{"compound": "a-In–Ga–Zn–O with cation ratio In:Ga:Zn = 1:1:4", "system": "O atom (neighbours Ga at 1.84 Å (which has 4 O), Ga at 1.92 Å (3 O), Zn at 1.98 Å (5 O); 2.86 Å from the defect) at an O vacancy holding one H (charge -1; as H on metal; the missing O was bonded to 1 Ga and 2 Zn; nearest metals Ga at 1.6 Å, Zn at 1.7 Å, Zn at 2.3 Å, Zn at 3.1 Å and Zn at 3.2 Å)", "method": "LAK on r2SCAN geometries", "remark": "such values missed their lab check; a learned potential made the glass; metals trap two of the electrons, and in HSE06 such forms are almost never as stable as charge +1", "quadrupole coupling C_Q of ¹⁷O [MHz]": 4.41, "field-gradient asymmetry η": 0.80}
{"compound": "gaseous Ru(CO)(N2)", "system": "name: carbonyl(dinitrogen)ruthenium", "method": "binary-encounter-Bethe (BEB) theory on G0W0 levels//ωB97X-D3(BJ)", "remark": "not checked against measurements", "electron-impact ionization rate coefficient (Maxwellian electrons, kT = 2 eV) [m³/s]": 1.2e-15, "electron-impact ionization rate coefficient (Maxwellian electrons, kT = 3 eV) [m³/s]": 6.1e-15, "electron-impact ionization rate coefficient (Maxwellian electrons, kT = 5 eV) [m³/s]": 2.7e-14, "electron-impact ionization rate coefficient (Maxwellian electrons, kT = 10 eV) [m³/s]": 1.1e-13}